DFT results

Ti3SiC2 in P63/mmc, dilute Al solute / r2SCAN / enthalpy of solution of Al substituting for C 4.76 eV / heat of solution of aluminum on the carbon sublattice at the solubility limit 5.09 eV / volume change per Al atom substituting for C 12.8 Å^3
Hf2NbC2 in C2/c, dilute Al solute / r2SCAN / enthalpy of solution of Al substituting for C 3.55 eV / heat of solution of aluminum on the carbon sublattice at the solubility limit 4.60 eV / volume change per Al atom substituting for C 12.7 Å^3
Ti5VC4 in C2/m, No. 12, dilute limit of Al doping / r2SCAN / enthalpy of solution of Al substituting for C 2.18 eV / heat of solution of aluminum on the carbon sublattice at the solubility limit 3.29 eV / volume change per Al atom substituting for C 8.7 Å^3